ordered In0.5Ga0.5S [P-3m1] by PET-OMat-S+D3(BJ) (machine-learned potential) -> arithmetic mean of the Voigt and Reuss shear moduli 18.79 GPa, isotropic Young's modulus in the Voigt–Reuss–Hill (VRH) scheme 47.42 GPa, c11 90.44 GPa, c12 25.43 GPa, c13 11.79 GPa, c33 43.21 GPa
Al4Cu [R-3m] by EAM (force field) -> arithmetic mean of the Voigt and Reuss shear moduli 31.66 GPa, isotropic Young's modulus in the Voigt–Reuss–Hill (VRH) scheme 84.59 GPa, c11 143.9 GPa, c12 72.06 GPa, c13 60.34 GPa, c33 111.2 GPa
wurtzite AlAs [P63mc] by GFN1-xTB (tight binding) -> arithmetic mean of the Voigt and Reuss shear moduli 27.40 GPa, isotropic Young's modulus in the Voigt–Reuss–Hill (VRH) scheme 72.36 GPa, c11 106.0 GPa, c12 54.21 GPa, c13 37.53 GPa, c33 134.3 GPa [experiment: AlAs (F-43m): shear modulus 42.4 GPa, Young's modulus 116 GPa]
ordered W0.75Mo0.25Si2 [C2/m] by MACE-MPA-0 (machine-learned potential) -> arithmetic mean of the Voigt and Reuss shear moduli 196.0 GPa, isotropic Young's modulus in the Voigt–Reuss–Hill (VRH) scheme 481.3 GPa
CsRbPbCl6 [F-43m] by SevenNet-0 (machine-learned potential) -> arithmetic mean of the Voigt and Reuss shear moduli 2.94 GPa, isotropic Young's modulus in the Voigt–Reuss–Hill (VRH) scheme 7.89 GPa, c11 11.31 GPa, c12 6.88 GPa, c44 3.55 GPa, Voigt-Reuss-Hill Poisson ratio ν_VRH 0.343
Ni3Sc [Pm-3m] by PET-OMat-S (machine-learned potential) -> arithmetic mean of the Voigt and Reuss shear moduli 66.86 GPa, isotropic Young's modulus in the Voigt–Reuss–Hill (VRH) scheme 174.0 GPa, c11 202.8 GPa, c12 117.4 GPa, c44 90.31 GPa, Voigt-Reuss-Hill Poisson ratio ν_VRH 0.301
aluminum by PET-OMAD-S (machine-learned potential) -> arithmetic mean of the Voigt and Reuss shear moduli 37.13 GPa, isotropic Young's modulus in the Voigt–Reuss–Hill (VRH) scheme 96.71 GPa, c11 122.4 GPa, c12 61.16 GPa, c44 42.25 GPa [experiment: shear modulus 26.1 GPa (293 K), Young's modulus 68 GPa (bonding wire), C11 106.9 GPa (single crystal, 293 K, ultrasonic), C12 60.8 GPa (fcc, single crystal), C44 29 GPa (fcc, single crystal)]
double perovskite strontium copper tellurate by GGA-PBEsol -> arithmetic mean of the Voigt and Reuss shear moduli 49.10 GPa, isotropic Young's modulus in the Voigt–Reuss–Hill (VRH) scheme 130.4 GPa, c11 237.1 GPa, c12 91.48 GPa, c13 94.72 GPa, c33 139.7 GPa